Calculated properties

BaMg₂N₂, thin film exposing the (110) face, roughly 11 angstroms thick, using the ordered phase's crystallographic axes, outermost barium atoms replaced by calcium by DFT (PBE) (remark: doubtful) => work function 3.33 eV
rhombohedral Cd₂AsBr in R3m, 2D sheet, 3 monolayers by PBE+D3(BJ) (remark: doubtful) => work function 4.64 eV
hexagonal Sn₂CGe in P6₃mc, (10-10)-oriented surface, 16.9 Å slab by DFT (PBE) => work function 4.70 eV
cubic AgCuNiSn in F-43m, (110)-oriented surface, 4.4 Å slab by DFT-LDA => work function 4.54 eV
tetragonal ordered CoGa₀.₅Al₀.₅ in P4/mmm, (110)-oriented surface, 4.0 Å slab by DFT (PBEsol) => work function 4.85 eV
tetragonal FeCu₃ in P4/mmm, (110)-oriented surface, 5.4 Å slab by DFT (PBE) => work function 4.45 eV
NbC, thin film exposing the (001) face, ≈9-Å-thick layer by DFT (PBE) => work function 3.56 eV
monoclinic Au₂Cu₃ in C2/m, (001)-oriented surface, 11.1 Å slab by PW91 => work function 4.54 eV